r2SCAN predicts that monoclinic TaTi3Si2Ge2 (Pm) has a bulk resistivity at room temperature of 35 micro-ohm cm.